DFT results

Calculations on O vacancy with 2 added H atoms near the monoclinic HfO2(001)/amorphous SiO2 interface (at a depth of 0.7 Å in monoclinic HfO2 from interface 1) with HSE06 (remark: one site in one model; shallow levels aren't counted; the passivant doesn't stay bonded at the defect; a nearby site is lower; a lower state of another sort isn't counted; its depth differs with its charge) yield a stable charge state with the Fermi level at the VBM of monoclinic HfO2 of 4 e and a stable charge state for a Fermi level at the conduction band bottom of monoclinic HfO2 of -2 e.